Calculated properties

An Al atom (bonded to 3 N at 1.85 to 1.86 Å; 2.0 Å from the defect's centre; 6.1 Å into the Al0.25Ga0.75N from the interface at the N face (000-1) of GaN) at an N vacancy (charge +1; 6.1 Å into the Al0.25Ga0.75N from the interface at the Ga face (0001) of GaN) in a stack of coherently strained Al$_{0.25}$Ga$_{0.75}$N on GaN(0001) was studied in HSE06 ΔSCF (remark: atoms' shifts narrowly missed their lab check; one small model of the interface; the alloy is an ordered stand-in; the frozen core made Al's shifts 12% off in test molecules), where its Al 2p BE shift vs. the same atom without the defect equals 0.83 eV.

a substrate-free (0001) slab of 6 cation planes cut from hexagonal La$_2$O$_3$ (space group P-3m1) (indexed on a 3.9 × 3.9 × 6.1 Å cell, 2×2 cell, bare, doped with 1 Hf for La and 1 N for O per 53 Å² cell, dopants in the middle layers) was studied in r2SCAN+rVV10 (remark: not checked against measurements), where its d$_{min}$(Hf–N) equals 1.99 Å and its mean change in the vectors of bonds distant from the dopant sites equals 0.07 Å.

Within ωB97M-V//ωB97X-D3(BJ), the reactant complex of the gas-phase ligand exchange InH2Cl + BH3 → InH3 + BH2Cl (singlet) (remark: not checked against measurements) is found to have a H(298 K) − ΣH(free reactants, 298 K) of -110.2 kJ mol⁻¹.

Within HSE06 on r2SCAN geometries, an O atom (bonded to 3 Ga at 1.85 to 1.97 Å) in amorphous In-Ga-Zn oxide (In:Ga:Zn = 1:4:1) (defect-free, quenched sample 7) (remark: such values missed their lab check; a learned potential made the glass) is found to have an oxygen-17 quadrupolar coupling C_Q of 6.36 MHz.

interstitial H in amorphous In-Ta oxide (In:Ta = 5:1) (mean over sites) was studied in HISS (remark: a learned potential made the glass; not checked against measurements; leaves out levels buried in the valence band, so may be too shallow; some of its traps are shallow in r2SCAN, and may ionise in a larger cell), where its occupied Kohn–Sham defect level relative to the CBM, q = -1, hydroxyl beside two trapped electrons equals -1.42 eV.

Re on Sc's site in Al3Sc in Pm-3m (rich limits set by the pure elements or spontaneous vacancies, ignoring other compounds) was studied in optB86b-vdW on r2SCAN geometries (remark: not checked against measurements), where its Re impurity formation energy in the Al-rich limit, referenced to bulk Re equals 0.72 eV and its Re impurity formation energy in the Sc-rich limit, referenced to bulk Re equals 2.64 eV.

the elementary reaction SiH$_3$SiH$_2$SiH$_2$* → SiH$_2$SiH$_2$* + SiH$_3$* on the Sc–Si termination of ScSi(010) (indices for a cell with c < a < b) was studied in optB88-vdW//rev-vdW-DF2 (remark: not checked against measurements; an adsorbate has partly split), where its ΔE$_{rxn}$ (species adsorbed separately) equals -0.62 eV.

A Sb substitutional on Ga (Sb$_\text{Ga}$) in β-gallium(III) oxide (charge +1, spin 1/2, on the Ga site with 6 O at a mean 2.00 Å, about Cs symmetry, nucleus: O with 2 Ga at 1.86 to 1.99 Å and 1 Sb at 2.05 Å, 2.05 Å from the atom with the most spin, mean of 2 alike) was studied in r2SCAN on HSE06 geometries (remark: this charge is never the stable one; in a test radical the isotropic part was over 25% off the all-electron value), where its isotropic hyperfine interaction with the oxygen-17 nucleus equals -108 MHz and its anisotropic ¹⁷O hyperfine coupling constant b (A∥ = a + 2b) equals -15.0 MHz.

Within TASK, substitutional As on the Ga site near the interface of In$_{0.5}$Ga$_{0.5}$As grown pseudomorphically on InP(001) (2.3 Å deep in In$_{0.5}$Ga$_{0.5}$As, measured from interface 1, 4-fold coordinated by As) (remark: one site in one model; the same calculation in HSE06 missed its lab check) is found to have a defect effective U parameter centered on charge state +1 of 0.33 eV.

Within PBEsol on r2SCAN geometries, diffusion of interstitial Rh in MoC (molybdenum monocarbide) in #187 (remark: not checked against measurements) is found to have an activation energy for migration within the (001) plane of 1.06 eV, an E$_m$ (3D), upper bound of 3.15 eV, a transition-state solution energy of Rh, highest saddle, vs. elemental bulk Rh of 9.93 eV, an energy of the true interstitial relative to the lowest-energy configuration, in which it occupies a host site of 0.36 eV and an E$_m$ for the direct interstitial mechanism, solute never residing on a host site of 2.79 eV.

Within PBEsol ΔSCF on r2SCAN+rVV10 geometries, a Cl atom (in CH3AlCl; bonded to Al) of reacted AlMe2Cl (split into CH3AlBrCl (with Br from the slab, with no bond to the surface) and CH3 (on Si)) on silicon (100) surface in the 2×1 reconstruction with one bromine atom bonded to each dimer atom (surface coverage 0.85 nm⁻²) (remark: not checked against measurements; other products may be lower) is found to have a ΔE$_B$(Cl 2p3/2) relative to gaseous Me2AlCl, Cl bonded to Al of -1.38 eV.

Within RPBE + harmonic transition-state theory on rescaled r2SCAN geometries and vibrations, one chlorine atom introduced into the amorphous Ti$_{42}$C$_{17}$N$_{41}$ structure (averaged over cells, tunneling neglected) (remark: not checked against measurements; the glass itself settled at a saddle, which makes this unsure; mostly host atoms move at a saddle, so the prefactor is poor; a site's energy may be too low, if the glass itself settled; a most stable site has a host atom moved to another place, and a lower one may have been missed; an unconverged hop may be higher; leaves out a cell with no converged saddle; for H in metallic glasses such barriers are mostly above the measured ones; a learned potential made the glass; may be off by several orders of magnitude) is found to have a lg(D/(m²·s⁻¹)) at 25 °C of -74.7, a lg(D/(m²·s⁻¹)) at 100 °C of -61.1 and a lg(D/(m²·s⁻¹)) at 400 °C of -37.1.

Within r2SCAN on HSE06 geometries, the Mg-Ta pair (Mg$_\text{Hf}$–Ta$_\text{Hf}$) in o-hafnia in #29 (charge -2, spin 1/2, about C1 symmetry, nucleus: O with 2 Hf at 2.04 to 2.11 Å and 1 Ta at 2.13 Å, 2.13 Å from the atom with the most spin) (remark: the electron may be partly the host's own) is found to have a ¹⁷O C$_Q$ of 2.20 MHz and an atomic spin population (Voronoi partitioning) of 0.042 electrons.

The reaction Co(NH3)2* + 2 Cl* → CoCl2(NH3)2(g) at the added Co atom (originally bonded to 4 Cl) on CoCl2(10-14) with one added CoCl2 unit (1.49 nm² cell) was studied in RPBE//r2SCAN+rVV10 (remark: not checked against measurements; another spin state is close in energy; its electronic state is in doubt), where its energy change on desorption of the etch product equals -0.05 eV.

The reaction O-H* + O-Mg(C5H5)* → (O)2Mg* + CpH (later ligand exchange; following O-H* + MgCp2 → O-Mg(C5H5)* + CpH; the grafted Mg is bonded to one O and one OH of the surface) on α-cristobalite SiO$_2$(101) with a single-silanol surface concentration of 4.9 × 10¹⁴ cm⁻² (calculated in a cell of 1.63 square nanometers) was studied in HSE06-D3(BJ)//r2SCAN+rVV10, where its calculated energy gap of the unreacted thin slab including surface states equals 4.80 eV, its energy of the slab's highest occupied state with respect to vacuum prior to reaction equals -6.37 eV and its pre-reaction slab LUMO (vs. vacuum) equals -1.57 eV.

Within r2SCAN+rVV10, Hf$_{0.5}$Zr$_{0.5}$O$_2$:Gd (Pca2₁, 6.25% cation-site substitution, 1.56% of O sites vacant for charge balance) ((001) film, +2% biaxial strain, Hf$_{15}$Zr$_{15}$Gd$_2$O$_{63}$ SQS cell, homogeneous polarization switching with polar and spacer layers interchanged) (remark: this method missed its lab check; the path passes a structure below both polar states; probably an upper bound; real films switch at far lower fields) is found to have an intrinsic coercive field for forward switching, from the steepest slope of the energy path of 19.2 MV/cm and an E$_c$,int from the path's maximum slope, backward direction of 19.6 MV/cm.

Within DFT (r2SCAN), an O atom (bonded to 1 In and 3 Zn; 3.75 Å from the defect) at an O vacancy holding one H (charge +1; as H on metal; the missing O was bonded to 1 In and 3 Zn; nearest metals Zn at 2.0 Å, Zn at 2.2 Å, In at 2.6 Å, Zn at 2.7 Å and Zn at 3.2 Å) in amorphous In-Zn oxide (In:Zn = 1:5) (remark: not checked against measurements; a learned potential made the glass; without the cell's charged background, about 0.2 eV higher per unit of positive charge; with the core hole its sign may differ) is found to have an O 1s XPS binding energy shift (initial-state approximation) referenced to the mean of all O sites in the defect-free film of 0.00 eV and a change in the atom's initial-state O 1s binding energy on introducing the defect of 0.11 eV.

a dangling bond of Si3≡C• type near the Al$_2$O$_3$/4H-SiC(0001) interface (0.9 Å into the 4H-SiC from interface 2, the C face, (000-1), of 4H-SiC against Al2O3, total charge +1, reaction: C-H → bare C + H in a nearby bond) was studied in HISS (remark: one path at one site in one model; the bonds that change differ from those named; the same calculation in HSE06 missed its lab check), where its barrier height for the reverse reaction equals 3.01 eV.

Ni(tmeda)Cl2 adsorbed on Al-terminated NiAl(100) (tmeda: tetramethylethylenediamine) was studied in rev-vdW-DF2 (remark: some starts fell apart, so it may be short-lived), where its ΔE$_{ZPE}$,ads equals -0.03 eV, its q$_{Bader}$(ads) equals -2.38 e, its ΔΦ$_{ads}$ at an area of 1.49 nm² per adsorbate equals -1.02 eV and its highest harmonic vibrational frequency of the adsorbate equals 3071 cm⁻¹.

Within PBEsol ΔSCF on HSE06 geometries, an O atom (bonded to 3 Zr at 2.02 to 2.21 Å; 2.3 Å from the defect's centre; 0.7 Å into the amorphous ZrO2 from the interface) at an O vacancy (charge 0; 1.8 Å into the amorphous ZrO2 from the interface) in a stack of a-ZrO$_2$-coated a-Al$_2$O$_3$ (remark: atoms' shifts narrowly missed their lab check; one small model of the interface) is found to have an O 1s binding energy shift relative to the average inside the defect-free amorphous ZrO$_2$ of 0.08 eV, an initial-state part of ΔE$_B$(O 1s) w.r.t. the mean E$_B$ of interior sites in amorphous ZrO$_2$ with the defect absent of 0.18 eV and an O 1s CLS, screening part (ref. mean line inside defect-free a-ZrO$_2$) of -0.10 eV.

Within LAK on r2SCAN geometries, an H atom (neighbours In at 1.88 Å (which has 5 O), In at 1.94 Å (4 O); nearest O at 2.64 and 2.65 Å) at an O vacancy holding one H (charge +1; as H on metal; the missing O was bonded to 3 In; nearest metals In at 1.9 Å, In at 2.0 Å, In at 2.1 Å, Zn at 3.5 Å and In at 3.5 Å) in amorphous In-Zn oxide (In:Zn = 5:1) (remark: such values missed their lab check, which had only other elements; a learned potential made the glass) is found to have a quadrupolar coupling C_Q(²H) of 0.059 MHz and an EFG asymmetry parameter η of 0.08.

P substituting for Al at the coincidence interface of Al-terminated θ-CuAl2(001) with Ti(0001) (solute coverage 1 atom per 1.08 nm², 3:15 coincidence cell, 15° rotation, Ti strained 0.1% and -3.6%) was studied in DFT (PBEsol) (remark: the same calculation in r2SCAN missed its lab check; an idealized interface, with no sites tried inside the Ti; the partner has distorted; may depend strongly on the coverage; the interface was relaxed in a higher electronic state; the conductor would break within itself first; the fracture surfaces are metastable), where its free-surface minus interface segregation energy per solute atom (Rice-Wang, negative = embrittling), with the solute on the CuAl$_2$ fracture surface equals 0.76 eV.

CH$_3$CHO_ads on iridium (100) was studied in rev-vdW-DF2 (remark: some starts fell apart, so it may be short-lived), where its ΔE$_{ZPE}$,ads equals 0.03 eV, its q$_{Bader}$(ads) equals -0.35 e, its ΔΦ$_{ads}$ at an area of 1.19 nm² per adsorbate equals -0.33 eV and its highest harmonic vibrational frequency of the adsorbate equals 3024 cm⁻¹.

Within r2SCAN+rVV10 with PBEsol's Born charges and ε∞, a perovskite superlattice with SrTiO$_3$ and CaTiO$_3$ layered parallel to the (110) plane (1 and 3 cation planes in turn, stress-free, space group Pcc2, pseudocubic axes a ≤ b, single domain at 0 K and fixed strain) (remark: this method missed its lab check; the cell is polar, so this may be a frozen ferroelectric's response; omits the quantum motion that keeps real SrTiO3 non-polar) is found to have an orientationally averaged static dielectric constant of 127, an ε$_⊥$(ω = 0) normal to the layers of 164, an a-axis static dielectric constant of 166, a static dielectric constant along b of 166 and a static dielectric constant along c of 49.6.

A surface Mo atom (bonded to H and 10 Mo; level with the adsorbate-free surface's top heavy atom; one of 2 alike) beside reacted SiH2(NEt2)2 (split into C8H21N2Si (on Mo) and H (on Mo)) on adsorbate-free Mo(110) (surface coverage 0.65 nm⁻²) was studied in r2SCAN+rVV10 (remark: other products may be lower), where its interatomic distance between bonded Mo and H atoms equals 1.88 Å, its shortest Mo–Mo bond equals 2.64 Å and its longest Mo–Mo bond length equals 3.17 Å.

Within r2SCAN+rVV10, the reaction N-SiH2(SiH3)* + NH3 → N-SiH2(NH2)* + SiH4 (co-reactant's ligand exchange; following N-H* + Si3H8 → N-SiH2(SiH3)* + SiH4; the grafted Si is bonded to one NH of the surface) on β-Si3N4(0001) with 6.0 NH2 and 6.0 NH per nm² (1.50 nm² cell) is found to have a TS bond length of the new H-Si bond of 2.53 Å, a TS bond length of the new Si-N bond of 1.86 Å, a TS bond length of the scissile N-H bond of 1.04 Å and a Si-Si distance at the transition state (a bond that the reaction breaks) of 3.06 Å.

Within rev-vdW-DF2, V(C$_5$H$_5$)$_2$F(cr) (molecular solid, space group: P2/c, formula units per primitive cell: 4) is found to have a d$_{avg}$(V–F) of 1.927 Å, a d$_{avg}$(V–C) of 2.286 Å, a shortest intermolecular fluorine–hydrogen contact distance of 2.19 Å, a shortest intermolecular carbon–hydrogen contact distance of 2.79 Å, a shortest intermolecular d(C···C) of 3.41 Å and a shortest intermolecular vanadium–carbon contact distance of 3.95 Å.

The F-O pair (F off-centre on a vacant Si site and O off-centre on a vacant Ni site) in NiSi in Pnma (MnP type structure, 96-site supercell, 2.47 Å apart, on lattice sites 2.26 Å apart, sharing no host neighbours, F beside 2 Ni, O beside 3 Si) was studied in DFT (r2SCAN), where its relaxation volume difference ΔΩ$_{rel}$ (pair minus sum of isolated defects) equals -3.5 Å^3, its largest displacement among the host lattice atoms equals 0.22 Å, its Bader charge on F equals -0.73 e, its minimum F-Ni distance equals 2.11 Å, its distance of the fluorine atom from its nominal lattice position equals 0.69 Å and its Bader charge on O equals -1.70 e.

An In substitutional on La (In$_\text{La}$) in C-type lanthana (substitutional site 8a, coordination number 6 with O ligands, mean bond length at the site 2.45 Å) was studied in r2SCAN with HSE06 band edges + a polaron self-interaction correction (remark: a charge may not be stable), where its zero-phonon line energy E$_{ZPL}$ for capture of an electron by the defect with charge +1 equals 4.18 eV, its relaxation energy E$_{rel}$ (electron capture, initial charge +1) equals 1.17 eV, its average phonon energy for electron capture in charge state +1 equals 46 meV, its lower limit on the Huang–Rhys factor for electron capture by a center of charge +1 equals 25.3, its classical nonradiative multiphonon (NMP) barrier for electron capture in charge state +1 equals 1.93 eV and its emission linewidth at room temperature for electron capture by the +1 charge state equals 0.65 eV.

A surface N atom (bonded to 3 Al, and to Si of the adsorbate; 0.1 Å above the adsorbate-free surface's top heavy atom) beside reacted SiH3(NiPr2) (split into C6H16NSi (on Al and N) and H (on Al)) on bare (10$\bar{1}$0) face of AlN (surface coverage 1.08 nm⁻²) was studied in PBEsol ΔSCF on r2SCAN+rVV10 geometries (remark: its lab check passed, but had no case like this; other products may be lower), where its N 1s binding energy (referenced to the vacuum level of the adsorbate-free surface, calibrated to one measured line) equals 402.34 eV and its N 1s BE shift from the substrate signal equals 0.99 eV.

Within RPBE//r2SCAN+rVV10, the reaction O(surface) + Br2(g) → 2 Br(surface) + 1/2 O2(g) on Br-substituted rutile SnO$_2$(110) (initially bare, 0.8 O/nm² replaced, 2 Br per O) (simulation cell with a 1.29 nm² cross-section parallel to the surface) (remark: not checked against measurements; sensitive to the slab's thickness) is found to have an integral reaction energy at this coverage, averaged from zero coverage of -0.12 eV.

The Al-H pair (Al$_\text{Ge}$–H$_\text{i}$) in quartz-type germania (in the q = 0 charge state) was studied in DFT (r2SCAN) (remark: such values missed their lab check), where its initial-state O 1s core-level binding energy shift relative to the pristine crystal for an atom 0.9 Å from the defect center equals 1.40 eV, its initial-state O 1s core-level binding energy shift relative to the pristine crystal for an atom 1.9 Å from the defect center equals -1.10 eV, its initial-state O 1s core-level binding energy shift relative to the pristine crystal for an atom 2.4 Å from the defect center equals -1.09 eV, its initial-state O 1s core-level binding energy shift relative to the pristine crystal for an atom 2.6 Å from the defect center equals -1.07 eV, its initial-state Ge 2p core-level binding energy shift relative to the pristine crystal for an atom 2.6 Å from the defect center equals 0.57 eV and its initial-state O 1s core-level binding energy shift relative to the pristine crystal for an atom 3.0 Å from the defect center equals 0.37 eV.